Computed values

At the DFT-PBEsol level, Cl diffusion along the coincidence interface of Mo(110) with bcc Ta(110) (matched at 9:8 surface cells, rotated by 19.5°, Ta strained by 1.1% and 1.1%) (remark: the same calculation in r2SCAN missed its lab check; an idealized interface; metastable, as the host can rebuild around the defect; an atom of the conductor has entered the other material) shows a relative energy of the substitutional Cl–vacancy pair on Mo sites, referenced to the most stable Cl state there of 0.94 eV.